Computed values

VO(SO4)·6H2O in P-1 | r2SCAN+U+rVV10 | magnitude of e²qQ/h at the S site: 1.51 MHz | position of the highest-frequency peak in the sulfur NQR spectrum: 0.758 MHz
PbCd(SeO4)2 in R-3 | r2SCAN shifted to the HSE06 gap | direct absorption onset at α = 1 μm⁻¹: 5.42 eV | computed absorption onset relative to the band gap: 0.35 eV | direct absorption onset at α = 10 μm⁻¹: 5.95 eV | α_direct at λ = 589 nm: 0.00 per μm | η_max of an ideal 0.5 μm thick solar cell (direct transitions only): 0.0 %
Ag2Cl4Sn in I41/amd, No. 141 | r2SCAN+rVV10 | computed E_gap: 2.2 eV
Y2Ni3Ge in P63/mmc | r²SCAN | mean Bader charge on yttrium atoms: 1.52 e | mean Bader charge on nickel atoms: -0.74 e | mean Bader charge on germanium atoms: -0.83 e